DFT results

We ran DD-RSH-CAM on an arsenic substitutional on oxygen in C-type Dy2O3 (remark: an unsure finite-size correction; the carriers may be the host's own; a charge may not be stable; the host's gap may be too wide; this method missed its lab check; 4f levels left out) and found that its transition level above valence band (+7/+5) is 1.24 eV and its transition level below conduction band (+7/+5) is 5.49 eV.
When a zinc substitutional on tin in rutile SnO2 (net magnetization 2 μB (q = 0), 1 μB (q = -1)) is calculated with HISS (remark: the same atoms are lower as another defect; this method missed its lab check), the transition level above valence band (0/-1) is 1.70 eV and the transition level below conduction band (0/-1) is 2.35 eV.
When a complex of a fluorine substitutional on oxygen and a lutetium substitutional on hafnium in monoclinic HfO2 [P21/c] (lowest-energy configuration for each charge state) is calculated with HSEsol (remark: one charge would lose its carrier to a band; not checked against measurements), the transition level above valence band (0/-1) is 5.66 eV, the pressure coefficient of the transition level's height above the valence band (0/-1) is 25 meV/GPa and the pressure coefficient of the transition level's depth below the conduction band (0/-1) is -14 meV/GPa.
When a gold substitutional on indium in cubic ordered In0.25Al0.75As [P-43m] (ordered phase of the alloy) is calculated with r2SCAN with HSE06 band edges (remark: spin-orbit coupling matters here, and is left out; less sure for a partly filled d or f shell), the transition level above valence band (-1/-2) is 1.21 eV and the transition level below conduction band (-1/-2) is 0.95 eV.
We ran HSE06 on a gold substitutional on gallium in zinc-blende GaAs (lowest-energy configuration for each charge state) and found that its transition level above valence band (-1/-2) is 0.71 eV, its pressure coefficient of the transition level's height above the valence band (-1/-2) is 13 meV/GPa and its pressure coefficient of the transition level's depth below the conduction band (-1/-2) is 104 meV/GPa.
When a complex of a calcium substitutional on yttrium and a zirconium substitutional on yttrium in cubic Y2O3 [Ia-3] (lowest-energy configuration for each charge state) is calculated with DD-r2SCAN (remark: not checked against measurements), the transition level above valence band (0/-1) is 6.19 eV, the pressure coefficient of the transition level's height above the valence band (0/-1) is 17 meV/GPa and the pressure coefficient of the transition level's depth below the conduction band (0/-1) is 12 meV/GPa.
When Mg on Hf's site next to Y on Zr's site in HfZrO4 [Pc] (an ordered alloy, in its lowest form at each charge) is calculated with r2SCAN (remark: the pair may not be bound; its two charges lie on unlike sites or axes; not checked against measurements), the transition level above valence band (-1/-3) is 0.52 eV, the pressure coefficient of the transition level's height above the valence band (-1/-3) is 8 meV/GPa and the pressure coefficient of the transition level's depth below the conduction band (-1/-3) is 5 meV/GPa.
We ran r2SCAN on a complex of a hafnium substitutional on silicon and a nitrogen vacancy in β-Si3N4 (lowest-energy configuration for each charge state) (remark: not checked against measurements) and found that its transition level above valence band (0/-1) is 2.40 eV, its pressure coefficient of the transition level's height above the valence band (0/-1) is 13 meV/GPa and its pressure coefficient of the transition level's depth below the conduction band (0/-1) is 1 meV/GPa.
When a complex of a phosphorus substitutional on nitrogen and the gallium self-interstitial in wurtzite GaN [P63mc] (lowest-energy configuration for each charge state) is calculated with DD-r2SCAN (remark: not checked against measurements), the transition level above valence band (+3/+1) is 2.26 eV, the pressure coefficient of the transition level's height above the valence band (+3/+1) is 13 meV/GPa and the pressure coefficient of the transition level's depth below the conduction band (+3/+1) is 25 meV/GPa.
We ran r2SCAN with HSE06 band edges on a bismuth substitutional on aluminum in MgAl2O4 spinel (remark: spin-orbit coupling matters here, and is left out; the host's gap may be too narrow) and found that its transition level above valence band (+1/0) is 2.70 eV and its transition level below conduction band (+1/0) is 4.48 eV.
We ran HSEsol on a complex of an aluminum substitutional on silicon and a titanium substitutional on hafnium in hafnon (HfSiO4) (lowest-energy configuration for each charge state) (remark: not checked against measurements) and found that its transition level above valence band (+1/0) is 0.28 eV, its pressure coefficient of the transition level's height above the valence band (+1/0) is -2 meV/GPa and its pressure coefficient of the transition level's depth below the conduction band (+1/0) is 24 meV/GPa.
We ran HSE06 on F on S's site beside a vacancy of S in the same plane in free-standing monolayer 2H-WS2 (remark: such values missed their lab check) and found that its transition level above valence band (+1/0) is 0.95 eV, its transition level below conduction band (+1/0) is 1.41 eV, its transition level relative to the vacuum level (+1/0) is -5.17 eV, its transition level above valence band (0/-1) is 1.96 eV, its transition level below conduction band (0/-1) is 0.40 eV and its transition level relative to the vacuum level (0/-1) is -4.15 eV.